{"compound": "tetragonal NbP (niobium monophosphide)", "space_group": "No. 109", "method": "PET-OMat-S+D3(BJ) (machine-learned potential)", "formation energy [eV per atom]": -1.06}
{"compound": "trigonal GaAl₅P₃As₃", "space_group": "No. 157", "method": "PBE", "formation energy [eV per atom]": -0.52}
{"compound": "hexagonal ordered Na₀.₅Li₀.₅Ca₃N", "space_group": "No. 187", "method": "PBEsol", "formation energy [eV per atom]": -0.49}
{"compound": "monoclinic Bi₅SbTe₉", "space_group": "No. 8", "system": "ultrathin sheet, 1-layer slab", "method": "r2SCAN+D3(BJ)", "formation energy [eV per atom]": -0.19}
{"compound": "orthorhombic TaTiS₂", "space_group": "No. 44", "method": "PET-MAD-S 1.6 (machine-learned potential)", "formation energy [eV per atom]": -1.26}
{"compound": "LaAg2", "space_group": "Imma", "method": "PBEsol", "formation energy [eV per atom]": -0.28}
{"compound": "rhombohedral Pd₂La₃", "space_group": "No. 148", "method": "r2SCAN", "formation energy [eV per atom]": -0.69}
{"compound": "Ga2InPAs2", "space_group": "I-4m2", "method": "PBEsol", "formation energy [eV per atom]": -0.27}
{"compound": "orthorhombic ordered SnS₁.₅Se₀.₅", "space_group": "No. 31", "system": "ultrathin sheet, 1-layer slab", "method": "r2SCAN+D3(BJ)", "remark": "doubtful: it includes the strain energy of another functional's geometry", "formation energy [eV per atom]": -0.49}
{"compound": "rhombohedral Mg₂AsI", "space_group": "No. 160", "method": "PBE+D3(BJ)", "remark": "doubtful: it includes the strain energy of another functional's geometry", "formation energy [eV per atom]": -0.63}
{"compound": "AlB3N4", "space_group": "P63mc", "method": "r2SCAN+rVV10", "remark": "doubtful: it includes the strain energy of another functional's geometry", "formation energy [eV per atom]": -1.27}
{"compound": "orthorhombic V₂NbSi₆", "space_group": "No. 21", "method": "PBEsol", "formation energy [eV per atom]": -0.59}
{"compound": "triclinic ordered Hf₀.₂₅Zr₀.₇₅O₂", "space_group": "No. 1", "method": "rev-vdW-DF2", "remark": "doubtful: it includes the strain energy of another functional's geometry", "formation energy [eV per atom]": -3.70}
{"compound": "BiSbSe2Te", "space_group": "R3m", "system": "sheet, 1 layer", "method": "SevenNet-0+D3(BJ) (machine-learned potential)", "formation energy [eV per atom]": -0.20}
{"compound": "cubic Ag₈SO₃", "space_group": "No. 216", "method": "SevenNet-l3i5 (machine-learned potential)", "formation energy [eV per atom]": -0.03}
{"compound": "rhombohedral ordered Al₁.₅Ga₀.₅O₃", "space_group": "No. 146", "method": "PBEsol", "formation energy [eV per atom]": -2.80}
{"compound": "hexagonal Ag₃Ca₃SbPAs", "space_group": "No. 174", "method": "PBEsol", "formation energy [eV per atom]": -0.76}
{"compound": "orthorhombic MgSiP₂ (magnesium silicon diphosphide)", "space_group": "No. 33", "method": "r2SCAN", "remark": "doubtful: it includes the strain energy of another functional's geometry", "formation energy [eV per atom]": -0.52}
{"compound": "rhombohedral SnHf₃Y₄O₁₄", "space_group": "No. 166", "method": "PBEsol", "formation energy [eV per atom]": -3.37}
{"compound": "Ir3RhAs4I4", "system": "sheet", "method": "MACE-MPA-0 (machine-learned potential)", "formation energy [eV per atom]": -0.02}
{"compound": "γ-tin difluoride", "space_group": "No. 92", "experimental value": "SnF2 (C2/c): formation enthalpy = -648.5 kJ/mol (298.15 K)", "method": "LAK", "remark": "doubtful: it includes the strain energy of another functional's geometry", "formation energy [eV per atom]": -2.57}
{"compound": "tetragonal ordered Mg₀.₂Hg₀.₈S", "space_group": "No. 119", "method": "PBE+D3", "remark": "doubtful: it includes the strain energy of another functional's geometry", "formation energy [eV per atom]": -0.60}
{"compound": "Zn5S3Se2", "space_group": "R3m", "method": "PET-MAD-S 1.6 (machine-learned potential)", "formation energy [eV per atom]": -0.95}
{"compound": "hexagonal zinc telluride", "space_group": "No. 186", "experimental value": "ZnTe (F-43m): formation enthalpy = -28.1 kcal/mol (298 K)", "method": "PET-OMat-S (machine-learned potential)", "formation energy [eV per atom]": -0.47}
{"compound": "rhombohedral ordered In₀.₅Al₀.₅P₀.₅Sb₀.₃₇₅As₀.₁₂₅", "space_group": "No. 160", "method": "PET-MAD-S 1.6 (machine-learned potential)", "formation energy [eV per atom]": -0.37}
{"compound": "monoclinic ordered BeBr₁.₅Cl₀.₅", "space_group": "No. 8", "method": "r2SCAN+D3(BJ)", "formation energy [eV per atom]": -1.40}
{"compound": "ScGaAl2N4", "space_group": "P4mm", "method": "PET-OMAD-S (machine-learned potential)", "formation energy [eV per atom]": -1.18}
{"compound": "ilmenite-type magnesium metagermanate", "space_group": "No. 148", "experimental value": "MgGeO3 (phase not stated): formation enthalpy = -1208.3 kJ/mol, or -2.5046 eV/atom (298 K)", "method": "PBE", "formation energy [eV per atom]": -2.10}
{"compound": "cubic AlN (aluminium nitride)", "space_group": "No. 216", "experimental value": "AlN (P63mc): formation enthalpy = -76.1 kcal/mol (298 K, dissociation pressure)", "method": "PET-OMAD-S (machine-learned potential)", "formation energy [eV per atom]": -1.47}
{"compound": "orthorhombic ordered In₀.₂Ga₀.₈As₀.₆Sb₀.₄", "space_group": "No. 44", "method": "PBE", "formation energy [eV per atom]": -0.22}
{"compound": "monoclinic SnHfSiGeO₈", "space_group": "No. 8", "method": "MACE-MPA-0 (machine-learned potential)", "formation energy [eV per atom]": -2.42}
{"compound": "orthorhombic VHf₃N₄", "space_group": "No. 65", "method": "MACE-MPA-0 (machine-learned potential)", "formation energy [eV per atom]": -1.61}